Computed values

clean (110) surface of molybdenum, surface Mo atom (bonded to 10 Mo, and to 2 C of the adsorbate; 0.2 Å above the adsorbate-free surface's top heavy atom) beside intact adsorbed benzotriazole, adsorbed at a surface density of 0.89 × 10¹⁴ per cm² by RPBE ΔSCF on r2SCAN+rVV10 geometries (remark: its lab check passed, but had no case like this) -> Mo 3d5/2 binding energy (referenced to the Fermi level, calibrated to one measured line) 227.81 eV, Mo 3d5/2 core-level shift with respect to the substrate line -0.08 eV